Formula; Symmetry; Theory; Result
ordered SrBr0.5Cl1.5; Amm2; r2SCAN+rVV10; energy of formation -2.73 eV per atom
Zr4PTe5; C2/m; r2SCAN+rVV10; states at Fermi level with spin-orbit coupling 0.32 per eV per atom
Hf4CN3; Pm-3m; DFT-r2SCAN; "reflectance (450 nm) 41 %; reflectance (550 nm) 82 %; reflectance (633 nm) 87 %; reflectance (650 nm) 88 %"
MnCo4Ga3; Pmmm; DFT-r2SCAN; "elastic constant (C11) 221 GPa; elastic constant (C12) 128 GPa; elastic constant (C13) 139 GPa; elastic constant (C22) 312 GPa; elastic constant (C23) 70.4 GPa; elastic constant (C33) 322 GPa"
C14H12Br2S3; P21212; r2SCAN+rVV10; distance to the next valence band 0.00 eV
LaAsP; P21/c; DFT-r2SCAN; "electron density of states mass 0.83 m_e; effective density of conduction states at 300 K 1.9e+19 per cm³; distance to the next conduction band 0.00 eV; hole mass 0.58 m_e; hole density of states mass 0.90 m_e; effective density of valence states at 300 K 2.1e+19 per cm³"
TlAgThCl6; P-31c; r2SCAN+rVV10; "nearest neighbours (Th–Cl) 2.70 Å; nearest neighbours (Ag–Cl) 2.74 Å; nearest neighbours (Tl–Cl) 3.14 Å"
Mg2Pt3In; P-3m1; DFT-r2SCAN; "quadrupole coupling size (In) 33.7 MHz; highest NQR line (In) 5.62 MHz"